Hg4TeS3 (space group Pmn21), electrons by r2SCAN + spin-orbit coupling (remark: The undoped crystal's own electrons and holes change the coefficient by 10 μV/K or more up to 10¹⁸ per cm³ at 300 K, up to 10¹⁹ at 600 K and up to 10¹⁹ at 900 K, and the second set's often at heavier doping and lower temperature too. Those values hang on the gap, and on giving electrons and holes the same relaxation time. r2SCAN usually makes a gap too narrow) => peak relaxation-time-normalized power factor at 300 K 0.68 ×10¹⁰ W/(m K² s), peak relaxation-time-normalized power factor at 600 K 2.0 ×10¹⁰ W/(m K² s), peak relaxation-time-normalized power factor at 900 K 4.2 ×10¹⁰ W/(m K² s)
Rb3CoO2 (space group Pnma, No. 62) by r2SCAN meta-GGA => square root of the per-axis mean-square displacement (MSD) of Rb at 0 K 0.057 Å, square root of the per-axis mean-square displacement (MSD) of Co at 0 K 0.050 Å, square root of the per-axis mean-square displacement (MSD) of O at 0 K 0.075 Å
ZnGeAsP (space group I2_12_12_1, No. 24) by r2SCAN meta-GGA => hole polaron coupling constant (Froehlich alpha) 0.115, polaron binding energy E_p (holes) 4.5 meV, mean longitudinal optical phonon energy 39 meV
BaSrPdO3 (space group C2/m, No. 12) by r2SCAN + spin-orbit coupling (remark: The undoped crystal's own electrons and holes change the coefficient by 10 μV/K or more up to 10¹⁹ per cm³ at 600 K and up to 10²⁰ at 900 K, and the second set's often at heavier doping and lower temperature too. Those values, of which some even have their sign reversed, hang on the gap, and on giving electrons and holes the same relaxation time. r2SCAN usually makes a gap too narrow. HSE06 gives these bands a gap of 2.01 eV) => intrinsic electron or hole concentration at 300 K 2.8e+15 cm^-3, intrinsic electron or hole concentration at 600 K 1.7e+18 cm^-3, intrinsic electron or hole concentration at 900 K 1.8e+19 cm^-3